Crystal  Space group  System  Functional  Remark  Result
FeAl6  No. 63  Na_Al center (site 2 of 3), substituted fraction x = 1/24  HSE06  -  substitution energy 1.46 eV
BaTlAs  No. 156  Cd_Tl center, substituted fraction x = 1/9  r²SCAN+D3(BJ)  -  net spin magnetisation per cell 1 μ_B; largest on-site spin moment 0.149 μ_B
Ti5Al2N3  No. 166  Hf_Ti center (site 2 of 3), substituted fraction x = 1/20  MS1  -  N(E) within ~0.4 eV of E_F 0.424 states/eV per atom
SnSi7Ge8  P-42m  neutral Si vacancy (site 4 of 4), 32-atom cell, from the pure elements  PBEsol  -  ΔE_f 2.37 eV
AgZn2Ga  No. 123  Cu_Zn center, substituted fraction x = 1/16  LDA  doubtful: it includes the strain energy of another functional's geometry  substitution energy -0.24 eV
Pd6AuIn8  No. 148  (10-11) face, 12.5 Å thick  r²SCAN+SOC  -  N(E) within ~0.2 eV of E_F 0.453 states/eV per atom
Fe4IrCoSi2  No. 115  neutral Co_Ir center, relative to the pure elements, supercell of 32 atoms  MACE-MPA-0 (machine-learned potential)  -  ΔE_f 0.10 eV
TaWNb2Si4P4  I4mm  -  PET-MAD-S 1.6 (machine-learned potential)  -  V/N 14.9 Å³/atom
Ta3NbC4  R-3m  Ti substituting for Ta (site 3 of 3), 16.7% Ti  r2SCAN  -  N(E) within ~0.4 eV of E_F 0.305 states/eV per atom
ordered Ba0.5Sr0.5Ir  No. 26  -  r2SCAN  -  V/N 29.3 Å³/atom
Ga4SeS3  P-6m2  Ge substituting for Ga (site 4 of 4), 1 in 24  r²SCAN+D3(BJ)  -  lattice parameter a 3.633 Å; cell length c 31.33 Å; mean distance between the dopant and its 4 nearest neighbours 2.453 Å; relative change in mean atomic volume 0.412 %
Ti2TaSn  No. 123  (110) face, 7.2 Å thick  PBEsol  -  N(E) within ~0.2 eV of E_F 1.017 states/eV per atom
CaZn2AlSi  No. 119  -  HSE06  doubtful: it includes the strain energy of another functional's geometry  enthalpy of formation -0.24 eV/atom
In4Se3S  -  sheet  HSE06  doubtful  valence band maximum below the vacuum level 6.53 eV
Mo4GaGeC2  P-6m2  -  PBEsol  -  bulk modulus K 218 GPa
Cd3Zn4S7  No. 8  neutral V_Zn center (site 4 of 4), supercell size: 28 atoms  r2SCAN  -  mean outward NN displacement Δr around the defect -0.037 Å; maximum host-atom displacement Δr_max 0.104 Å
AgZn4  No. 12  -  r²SCAN+D4  -  N(E) within ~0.2 eV of E_F 0.256 states/eV per atom
ZrPd2Al5  -  film, in (100) orientation,, film thickness ~10 Å, plane indexed on the ordered lattice, Ga replacing the outermost Al atoms  HSE06  -  calculated electronic band gap 0.00 eV
Sr3HfAl2O9  No. 164  neutral V_Sr center (site 1 of 2), relative to the pure elements, supercell of 45 atoms  PBEsol  -  ΔE_f 9.33 eV
RhCo4Pt3  No. 12  (010) face, 6.6 Å thick  GAM  -  WF 4.51 eV
Bi2S2Te  R3m  sheet, 2 layers  rev-vdW-DF2  doubtful  valence band maximum below the vacuum level 6.50 eV
Zr8Pd5Pt3Sn2Ge2Si4  No. 8  -  AM05  doubtful: it includes the strain energy of another functional's geometry  enthalpy of formation -0.88 eV/atom
La4Sb3Bi  No. 139  -  r2SCAN  -  V/N 35.7 Å³/atom
AuCu5Sn6  P-31m  -  PET-OMat-S (machine-learned potential)  -  V/N 20.3 Å³/atom